* orthorhombic CoCuTi2 [No. 44], keeping the CoCuAl2 lattice: PBEsol mean distance to the nearest neighbour 2.482 Å, mean distance from the Ti site to its 12 nearest neighbours 2.591 Å
* FeB-type HfSi [No. 62], +2.25% shear deformation between [010] and [100]: r²SCAN mean distance to the nearest neighbour 2.557 Å, shortest distance from Si to its first shell of neighbours 2.442 Å, longest distance from Si to its first shell of neighbours 2.877 Å
* La2Rh3Ge [R-3m], -4.5% biaxial strain in the (0001) plane, other dimensions held: r²SCAN mean distance to the nearest neighbour 2.677 Å, shortest distance from La to its first shell of neighbours 2.931 Å, longest distance from La to its first shell of neighbours 3.294 Å
* pyrite-type GeN2, +1.5% biaxial strain in (001), no Poisson relaxation: r²SCAN mean distance to the nearest neighbour 1.643 Å, shortest distance from Ge to its first shell of neighbours 2.011 Å, longest distance from Ge to its first shell of neighbours 2.041 Å